Simulation summary

r2SCAN-D4//PBE0-D3(BJ) run on gas-phase reaction Mg(acac)2(OMe2) → Mg(acac)2 + Me2O, acac: acetylacetonato (remark: not checked against measurements) finished: bond dissociation enthalpy at 298 K = 44.3 kJ/mol
r2SCAN-D4//PBE0-D3(BJ) run on gas-phase reaction GaF3(NMe3) → GaF3 + NMe3 (remark: this method missed its lab check) finished: bond dissociation enthalpy at 298 K = 183.1 kJ/mol
ωB97M-V//PBE0-D3(BJ) run on gas-phase reaction Ge(thd)2 → Ge(thd) + thd, thd: 2,2,6,6-tetramethyl-3,5-heptanedionato (remark: not checked against measurements) finished: bond dissociation enthalpy at 298 K = 369.7 kJ/mol, Gibbs energy of reaction at 298 K and 1 bar = 303 kJ/mol, Gibbs energy of reaction at 500 K and 1 bar = 255 kJ/mol, Gibbs energy of reaction at 700 K and 1 bar = 207 kJ/mol
ωB97M(2)//PBE0-D3(BJ) run on gas-phase reaction BH2(NEtMe) → BH2 + NEtMe (remark: not checked against measurements) finished: bond dissociation enthalpy at 298 K = 557.7 kJ/mol
ωB97M-V//PBE0-D3(BJ) run on gas-phase reaction AsH2(NCO) → AsH2 + NCO (remark: not checked against measurements) finished: bond dissociation enthalpy at 298 K = 305.7 kJ/mol, Gibbs energy of reaction at 298 K and 1 bar = 262 kJ/mol, Gibbs energy of reaction at 500 K and 1 bar = 230 kJ/mol, Gibbs energy of reaction at 700 K and 1 bar = 199 kJ/mol
CCSD(T)//PBE0-D3(BJ) run on the gas-phase reaction VCl2 → VCl + Cl (remark: the program warned about an electronic state; a large T1 diagnostic) finished: bond dissociation enthalpy at 298 K = 472.5 kJ/mol
r2SCAN-D4//PBE0-D3(BJ) run on the gas-phase reaction GeH3(SH) → GeH3 + SH (remark: not checked against measurements) finished: bond dissociation enthalpy at 298 K = 314.1 kJ/mol
PBE0-D3(BJ) run on gas-phase reaction Mo(OtBu)6 → Mo(OtBu)5 + OtBu (remark: not checked against measurements) finished: bond dissociation enthalpy at 298 K = 188.1 kJ/mol, reaction entropy at 298 K and 1 bar = 223 J/(mol K)
ωB97M-V//PBE0-D3(BJ) run on gas-phase reaction Zr(CF3)(OMe)3 → Zr(CF3)(OMe)2 + OMe (remark: not checked against measurements; a species has a lower, rearranged form) finished: bond dissociation enthalpy at 298 K = 470.5 kJ/mol, Gibbs energy of reaction at 298 K and 1 bar = 419 kJ/mol, Gibbs energy of reaction at 500 K and 1 bar = 381 kJ/mol, Gibbs energy of reaction at 700 K and 1 bar = 342 kJ/mol
PBE0-D3(BJ) run on gas-phase reaction PMe2(NEt2) → PMe2 + NEt2 (remark: not checked against measurements) finished: bond dissociation enthalpy at 298 K = 271.8 kJ/mol, reaction entropy at 298 K and 1 bar = 192 J/(mol K)
ωB97M-V//PBE0-D3(BJ) run on gas-phase reaction W(nPr)F5 → WF5 + nPr finished: bond dissociation enthalpy at 298 K = 184.6 kJ/mol, Gibbs energy of reaction at 298 K and 1 bar = 123 kJ/mol, Gibbs energy of reaction at 500 K and 1 bar = 80 kJ/mol, Gibbs energy of reaction at 700 K and 1 bar = 37 kJ/mol
ωB97M-V//PBE0-D3(BJ) run on gas-phase reaction SiMe3(OH) → SiMe2(OH) + Me finished: bond dissociation enthalpy at 298 K = 398.7 kJ/mol, Gibbs energy of reaction at 298 K and 1 bar = 349 kJ/mol, Gibbs energy of reaction at 500 K and 1 bar = 315 kJ/mol, Gibbs energy of reaction at 700 K and 1 bar = 281 kJ/mol